Crystal  Case  Method  Remark  Atomic s spin population ρ<sub>s</sub> in the PAW sphere [electrons]  p component of the local spin magnetization in the PAW sphere [electrons]  d contribution to the atomic spin moment inside the PAW sphere [electrons]
a-InGaZnO<sub>4</sub> (low density, 4.75 g/cc)  In atom (neighbours O at 2.10, 2.12, 2.13, 2.16 and 2.18 Å; nearest metal In at 2.91 Å; 6.88 Å from the defect) at interstitial H (charge 0; as a hydroxyl; nearest metals Ga at 2.4 Å, Zn at 2.6 Å, In at 2.7 Å, Ga at 3.2 Å and Zn at 3.2 Å)  LAK on r²SCAN geometries  a learned potential made the glass; it may ionize in a larger cell  0.003  0.001  0.000